Within r2SCAN, Ac6OsO12 in R-3 is found to have a bulk modulus of 116 GPa.
Within r²SCAN+rVV10, sulvanite-type copper tantalum selenide in P-43m, cubic is found to have a bulk modulus of 41 GPa.